| compound | system | theory | remark | 0 K formation energy E_f relative to bulk rutile (P42/mnm) and HCl(g) [meV per cation] | total energy of the uncleaved crystal relative to that of bulk rutile (space group P42/mnm) [meV per cation] |
|---|---|---|---|---|---|
| free-standing (001)-cut slab of Pbca TiO2 (brookite) containing 6 layers of metal atoms | HCl adsorbed on both surfaces at 2 per 50 Å² each, indexed to lattice parameters 9.2, 5.4 and 5.1 Å | one-shot HSE06 on r2SCAN+rVV10 orbitals and geometries | not checked against measurements; these methods wrongly put other TiO2 phases below rutile | 42.1 | -42.7 |